Q: What does HSE06 give for NaTl$_2$Cu$_2$F$_7$ in I4/mmm, #139?
A: The calculated minimum direct band gap is 3.71 eV.

Task: estimate the r2SCAN+U shifted to the HSE06 gap result for Sr3Fe2O5 in Cmmm.
Answer: calculated optical absorption onset relative to E$_g$ 0.20 eV, threshold energy for direct absorption of 10 per micrometer 3.56 eV, direct absorption coefficient at 589 nm 0.00 per μm and ideal solar cell efficiency for a 0.5 μm thick absorber with direct absorption only 12.9 %

Task: estimate the r2SCAN shifted to the HSE06 gap result for Rb$_2$Hg(SeO$_3$)$_2$ in R-3m, #166.
Answer: threshold energy for direct absorption of 1 per micrometer 4.21 eV, calculated optical absorption onset relative to E$_g$ 0.52 eV, threshold energy for direct absorption of 10 per micrometer 4.96 eV, direct absorption coefficient at 589 nm 0.00 per μm and ideal solar cell efficiency for a 0.5 μm thick absorber with direct absorption only 0.0 %

Task: estimate the r2SCAN result for Ca$_5$Ge$_2$As$_6$ in Pbam, #55.
Answer: centroid of the occupied As 4p PDOS (E$_{VBM}$ = 0) -2.29 eV

Q: What does HSE06 give for Na$_2$RuO$_4$ in P2$_1$/c, #14?
A: The highest Ru on-site moment magnitude within atom-centered spheres is 0.87 μ_B and the highest O on-site moment magnitude within atom-centered spheres is 0.19 μ_B.

Q: What does r2SCAN+U give for MnVO$_4$ in Cm, #8?
A: The electron mass parallel to the b-axis is 4.4 m₀ and the electron effective mass m$_e$* along the c direction is 5.9 m₀.

Q: What does r2SCAN give for LaNi6As4 in P-6m2?
A: The La 5d orbital occupancy per atom is 2.5, the La 4f orbital occupancy per atom is 0.2, the mean energy of the filled lanthanum 4f states measured from the Fermi level is -2.43 eV, the Ni 3d orbital occupancy per atom is 8.9, the mean energy of the filled nickel 3d states measured from the Fermi level is -2.13 eV and the As 4s orbital occupancy per atom is 1.6.

Q: What does HSE06 give for double perovskite La$_2$CoFeO$_6$ in R-3, #148?
A: The highest Fe on-site moment magnitude within atom-centered spheres is 3.97 μ_B and the highest Co on-site moment magnitude within atom-centered spheres is 0.16 μ_B.

Q: What does r2SCAN give for La4Zn3Si in P4/mmm?
A: The mean Bader basin volume V$_{Bader}$ of La is 25.1 Å^3, the mean Bader basin volume V$_{Bader}$ of Zn is 27.6 Å^3 and the mean Bader basin volume V$_{Bader}$ of Si is 28.2 Å^3.

Task: estimate the r2SCAN result for Sm$_3$Ru$_2$Ge$_4$ in C2/m, #12.
Answer: electric field gradient (EFG) V$_{zz}$ at ruthenium nuclei 4.24 ×10²¹ V/m², η$_Q$(Ru) 0.15, Ru quadrupolar coupling magnitude 47.2 MHz and highest Ru NQR frequency 14.1 MHz

Task: estimate the r2SCAN shifted to the HSE06 gap result for Sr$_2$PaVS$_6$ in P2$_1$/c, #14.
Answer: calculated optical absorption onset relative to E$_g$ 0.07 eV, threshold energy for direct absorption of 10 per micrometer 1.91 eV, direct absorption coefficient at 589 nm 18 per μm and ideal solar cell efficiency for a 0.5 μm thick absorber with direct absorption only 21.4 %

Q: What does r2SCAN+rVV10 give for K$_3$Sc$_2$PaTe$_6$ in C2/m, #12?
A: The PDOS(E$_F$) of scandium 3d orbitals per eV per atom of Sc is 1.46, the PDOS(E$_F$) of protactinium 6d orbitals per eV per atom of Pa is 0.67, the PDOS(E$_F$) of protactinium 5f orbitals per eV per atom of Pa is 2.23, the PDOS(E$_F$) of tellurium 5s orbitals per eV per atom of Te is 0.004 and the PDOS(E$_F$) of tellurium 5p orbitals per eV per atom of Te is 0.048.

Task: estimate the r2SCAN+rVV10 shifted to the HSE06 gap result for Cu2PdF8 in C2/m.
Answer: refractive index extrapolated to infinite wavelength 2.01, high-frequency dielectric constant 4.03, refractive index at 589 nm 2.18, static electronic birefringence 0.218, refractive-index anisotropy at 589 nm 0.262 and V$_d$ 6.3

Q: What does r2SCAN+rVV10 give for KNaPaCl$_6$ in P-31c, #163?
A: The K 3p orbital occupancy per atom is 6.0, the centroid of the occupied K 3p PDOS (E$_{VBM}$ = 0) is -13.87 eV, the Pa 6d orbital occupancy per atom is 2.1, the Pa 5f orbital occupancy per atom is 1.8, the centroid of the occupied Pa 5f PDOS (E$_{VBM}$ = 0) is -1.62 eV and the Cl 3p orbital occupancy per atom is 5.4.

Task: estimate the r2SCAN+rVV10 result for Cs$_3$As$_2$ in C2/c, #15.
Answer: ρλ product along the least favorable axis 175 ×10⁻¹⁶ Ω m² and spin polarization P of the electric current -100 %

Q: What does r2SCAN give for Cr4N in I41md?
A: The rigidity modulus is 90.8 GPa, the Young's modulus (Y) is 216 GPa, the Poisson's ratio σ is 0.19, the density is 6.09 g/cm3, the bulk modulus of elasticity is 114 GPa and the universal anisotropy index A^U is 0.22.